First-principles data

antipolar orthorhombic (Pbca) ZrO2 with Lu on 6.25% of the cation sites and compensating vacancies on 1.56% of the O sites, clamped to the polar phase's (001) plane at +2% biaxial strain, in its own lowest orientation, one quasi-random Zr30Lu2O63 cell by HSE06 on r2SCAN+rVV10 geometries (remark: not checked against measurements) → computed band gap (counting any defect levels) 4.96 eV
loss of H⁺ from [Sr(C$_{3}$H$_{3}$O$_{4}$)(H$_{2}$O)$_{6}$]⁺ with uptake of H$_{2}$O, giving neutral [Sr(C$_{3}$H$_{2}$O$_{4}$)(H$_{2}$O)$_{7}$] in aqueous solution, ligand, in any protonation state: malonate by PBE0-D3(BJ)/SMD//B3LYP-D4 with no outer waters and a literature proton hydration energy (remark: the same calculation in ωB97M-V/SMD missed its lab check; the method's mean absolute error on like measurements is 4.1 log units) → pKa at 25 °C 8.5